Computed values

TiN(111), with a full layer of F in the places of the next N, reaction F* + BuSH → SBu* + HF (BuSH = butanethiol), 0.93 nm² cell; r²SCAN+rVV10; length of the new S-Ti bond in the product 2.38 Å